scalar-relativistic Hartree-Fock predicts that the isolated neutral Ni–Xe diatomic system (lowest-lying state found, central collision (b = 0), energy in the centre-of-mass frame) (remark: not checked against measurements) has a turning-point distance for a collision energy of 1000 eV of 0.634 Å and a turning-point distance for a collision energy of 3000 eV of 0.4549 Å.
HSE06-D3//r²SCAN+rVV10 predicts that atomic N adsorbed on hydroxylated bixbyite Y2O3(111), with 3.1 bridging OH per nm² (coverage 0.52 per nm²) (remark: not checked against measurements; a bond of the surface opens) has an E_slab+ads − E_slab − E_ads,free of -2.06 eV and an adsorption energy with respect to 1/2 N2(g) of 2.85 eV.
B2GP-PLYP-D3(BJ)//ωB97X-D3(BJ) gives the gas-phase reaction e + SiH3I → SiH2I + H⁺ + 2e (remark: not checked against measurements) a thermochemical reaction threshold ΔE(0 K) of 17.29 eV.
B2GP-PLYP-D3(BJ)//ωB97X-D3(BJ) predicts that the gas-phase dissociative ionization e⁻ + AlMe(iPr) → Al(iPr)⁺ + CH3 + 2 e⁻ (remark: not checked against measurements) has a thermochemical reaction threshold ΔE(0 K) of 8.99 eV.
transition-state theory with Eckart tunneling on r²SCAN-D4//ωB97X-D3(BJ) gives H + WF5 → HF + WF4 (abstraction, gas phase) (remark: not checked against measurements; spin-contaminated; strong spin-orbit coupling is left out) a log10(k_∞/cm³ molecule⁻¹ s⁻¹) at 100 °C of -15.6, a log10(k_∞/cm³ molecule⁻¹ s⁻¹) at 200 °C of -14.9, a log10(k_∞/cm³ molecule⁻¹ s⁻¹) at 300 °C of -14.4 and a log10(k_∞/cm³ molecule⁻¹ s⁻¹) at 400 °C of -14.0.
r²SCAN-D4//ωB97X-D3(BJ) predicts that the gas-phase dissociative electron attachment e⁻ + SiCl2(py) → SiCl(py)⁻ + Cl (py: pyridine) (remark: not checked against measurements) has a thermochemical reaction threshold ΔE(0 K) of 2.94 eV.
PBEsol ΔSCF on r²SCAN+rVV10 geometries gives a C atom (bonded to 3 H and C; one of 3 alike) of intact adsorbed AlEt3 on amorphous SiO2 with 4.1 Si-CH3 per nm² (coverage 0.69 per nm²) (remark: its lab check passed, but had no case like this; one small patch, and a learned potential made the glass; at best metastable, as a reacted form is lower) a C 1s core-electron binding energy (CEBE) from the adsorbate-free substrate's vacuum level on a scale anchored to one measured line of 288.81 eV.
RPBE//rev-vdW-DF2 predicts that the reaction AlH3(N(CH3)3)* → AlH3* + N(CH3)3* on Al/Ni-terminated NiAl(110) precovered with 3.2 CH2CHCH2 per nm² (surface cell area 0.94 nm²) (remark: only an estimate, as no saddle converged; the top lies below the separated reactants or products) has an activation energy from the adsorbed reactant of -0.02 eV and a transition-state energy relative to the gas-phase reactant of -0.11 eV.
LAK with a full core hole on r²SCAN geometries predicts that an O atom (neighbours Ga at 1.89 Å (which has 4 O), Ga at 1.91 Å (4 O), In at 2.40 Å (5 O)) in amorphous indium-gallium oxide (1:1 In:Ga) (defect-free melt-quenched model 1, after rearrangement to a lower-energy configuration, 1 eV broadening, energies calibrated against the measured peak of ZnO) (remark: not checked against measurements; a learned potential made the glass) has an O K-edge absorption intensity at the top of peak 1 of 3 (as a cross section) of 1.01 Mb, an oxygen K-edge photoabsorption cross section at peak 2 of 3 of 0.75 Mb and an O K-edge NEXAFS cross section at the 3rd of 3 maxima of 0.81 Mb.
RPBE//r²SCAN+rVV10 predicts that the reaction H* + H* → H2(g) (recombinative desorption) at neighbouring atoms of two dimers in one row (Si-H and Ge-H) on H-terminated Si0.5Ge0.5(001)-(2×1), pseudomorphically strained to Si (−2.0%) (2.36 nm² surface cell) (remark: r2SCAN+rVV10 missed its lab check on barriers; one random arrangement of the alloy) has an activation energy of 1.71 eV, a barrier for the back reaction of the adsorbed products of -0.12 eV and an overall energy barrier including desorption (largest rise from any state to a later one) of 1.83 eV.
DD-r²SCAN predicts that the Ag interstitial in beta-silicon nitride (lowest-energy structure taken separately for each charge) (remark: not checked against measurements) has a relaxation volume in charge state -1 with the Fermi level at the valence band maximum of 5.2 Å3, an Ω_rel for q = -1 with E_F at the conduction-band minimum of 3.0 Å3, a formation energy shift per percent of tensile biaxial (001) strain, q = -1, at E_F = E_V of -163 meV/%, a lowest slope of formation energy vs. tensile strain among defect orientations, uniaxial stress along [100], charge -1, Fermi level at the valence band maximum of -133 meV/% and a formation energy change per unit tensile strain under [100] uniaxial stress, highest value over orientations, q = -1, E_F at the valence band maximum of 5 meV/%.
r²SCAN+rVV10 gives wurtzite-type GaN with calcium substituted on 12.5% and titanium on 12.5% of the cation sites (zero pressure, one Ga36Ca6Ti6N48 SQS) an ECN of N of 3.7 and a mean bond length at N sites of 1.958 Å.